First-principles data

When Hf1 S1 Se2 Ta1 Te1 (C2/m) (ε_biax = +1.6% in the (010) plane) is calculated with rev-vdW-DF2, the electronic density of states near the Fermi level (within about 0.4 eV) is 0.411 states/eV per atom, the strain energy is 2.867 meV/atom and the mean in-plane normal stress in the tension-positive convention is 1.201 GPa.
When Pb3 Ti5 (P6_3/mcm) is calculated with PBEsol, the electronic density of states near the Fermi level (within about 0.4 eV) is 1.042 states/eV per atom.
When ordered Si1.5Sn0.5C (P3m1) is calculated with r2SCAN, the electronic density of states near the Fermi level (within about 0.4 eV) is 0.106 states/eV per atom.
We ran optPBE-vdW on Cr1 Mn1 O8 Sb2 (Cmmm) (shear strain of +0.75% between the [010] and [100] directions) and found that its electronic density of states near the Fermi level (within about 0.4 eV) is 0.192 states/eV per atom, its DOS spin polarization near EF is 55.71 % and its largest on-site spin moment is 3.510 μ_B.